DFT results

r²SCAN gives PbN3Cl (P2_1/m) (uniaxial [001] strain of +2.4%, laterally clamped) a mean nearest-neighbour distance of 1.848 Å, a shortest Cl–X distance (X in the first shell) of 2.970 Å and a maximum first-shell Cl–neighbour separation r_max of 3.546 Å.